Calculated properties

r2SCAN+rVV10 run on adsorbate-free AlN(10-10), etch step *AlCl + HCl(g) → *AlCl-Cl + H (on 1 N), where Cl is shared with Al (HCl splitting its H-Cl bond; once the site has reacted with 1 HCl), simulation cell of 0.93 nm² (remark: the molecule first splits at other atoms; the saddle covers only a later part of the step; charges from the smooth valence density) finished: transition-state Bader charge summed over all atoms of the incoming gas = -0.42 e
r2SCAN+rVV10 run on β-Si3N4(0001) with 6.0 NH2 and 6.0 NH per nm², etch step (*N)2ZrF2 + HF(g) → (*N)ZrF3 + *NH (HF breaking the Zr-N back bond; once the site has reacted with 1 HF; Zr in place of the reacting Si atom; the site also has a dative bond to *NH; the site also has a dative bond to *NH2), 1.50 nm² cell (remark: charges from the smooth valence density) finished: summed Bader partial charge of the atoms supplied by the gas (after reaction, before product desorption) = -0.27 e
r2SCAN+rVV10 run on clean alpha-Al2O3 (1-102), etch step Cl2(g) → Cl (on 1 Al) + Cl (on 1 O) (Cl2 breaking its Cl-Cl bond), simulation cell of 1.22 nm² (remark: charges from the smooth valence density) finished: transition-state Bader charge summed over all atoms of the incoming gas = -0.40 e, summed Bader partial charge of the atoms supplied by the gas (after reaction, before product desorption) = -0.61 e
r2SCAN+rVV10 run on fluorinated wurtzite ZnO(10-10) with 11.9 F per nm², etch step HF(g) → F (on 3 Zn) + H (on 1 O), with the surface's O-Zn parted (HF splitting its H-F bond, starting over Zn and O), simulation cell of 1.34 nm² (remark: the saddle covers only a later part of the step; the surface is metastable, as it has a lower form; charges from the smooth valence density) finished: transition-state Bader charge summed over all atoms of the incoming gas = -0.08 e
r2SCAN+rVV10 run on monolayer MoS2 with one in 16 top-layer S atoms missing, etch step SF4(g) → F (on 3 Mo) + SF3 (near the surface, with no covalent bond to it) (SF4 breaking its S-F bond), simulation cell of 1.40 nm² (remark: the path was followed in a higher electronic state; charges from the smooth valence density) finished: summed Bader partial charge of the atoms supplied by the gas (after reaction, before product desorption) = -0.97 e